Calculated properties

tungsten hemicarbide (W₂C) [P3̄1m], migration of the oxygen interstitial by RPBE on rescaled r²SCAN geometries (remark: not checked against measurements) → migration barrier for diffusion within the (001) plane (without zero-point energy) 0.87 eV, migration barrier for diffusion within the (001) plane (with zero-point energy from r2SCAN) 0.83 eV
Hf [P63/mmc], Cl migration by the interstitial mechanism by RPBE on rescaled r²SCAN geometries (remark: not checked against measurements) → migration barrier for diffusion within the (001) plane (without zero-point energy) 1.89 eV, migration barrier for diffusion within the (001) plane (with zero-point energy from r2SCAN) 1.86 eV
tungsten monocarbide (WC) [P6̄m2], migration of the sulfur interstitial, at rest S takes a site of C and pushes that atom out by r2SCAN (remark: not checked against measurements; the small cell strains the saddle, raising its energy; a lower path may have been missed) → migration barrier for diffusion within the (001) plane (without zero-point energy) 4.26 eV, migration barrier for diffusion within the (001) plane (with zero-point energy) 4.24 eV
divanadium nitride (V₂N) [P3̄1m], migration of the oxygen interstitial by r²SCAN+rVV10 on rescaled r²SCAN geometries (remark: not checked against measurements) → migration barrier for diffusion within the (001) plane (without zero-point energy) 1.58 eV, migration barrier for diffusion within the (001) plane (with zero-point energy from r2SCAN) 1.55 eV